First-principles data

half-Heusler ScPdSb in F-43m | PW91 (remark: doubtful: the gap is so narrow that the bands may be inverted) | effective mass of electrons: 0.84 m0
InSbSeTe2 in R3m, sheet, 2 layers | DFT (LDA) (remark: doubtful: the gap is so narrow that the bands may be inverted) | effective mass of electrons: 0.28 m0
orthorhombic Bi2 Cl2 I1 P1 in Pmn21 | DFT (LDA) | effective mass of electrons: 0.50 m0
hexagonal Ga1 In1 S2 in P63mc, sheet, 4L | r2SCAN+D4 | effective mass of electrons: 0.23 m0
monoclinic Al1 In1 O8 Sc2 Zn2 in Cm | mBJ | effective mass of electrons: 0.42 m0
monoclinic Al4 Ga2 P3 Sb3 in Pm | PW91 | effective mass of electrons: 0.16 m0
MgGeO3 in C2/m | DFT (r2SCAN) | effective mass of electrons: 0.36 m0
monoclinic Ga2 Se1 Te1 in Cm | PBE+D3(BJ) | effective mass of electrons: 0.16 m0